{"compound": "monoclinic ordered W0.5Mo0.5Te2", "space_group": "P2_1/m, no. 11", "system": "Sb_Te (site 4 of 4), 6.25% Sb-doped", "method": "PBE+D3(BJ)", "lattice constant a [Å]": 6.340, "lattice constant b [Å]": 3.480, "lattice constant c [Å]": 13.22, "mean distance from the doped site to its 3 nearest neighbours [Å]": 2.814, "change in volume per atom [%]": -0.800}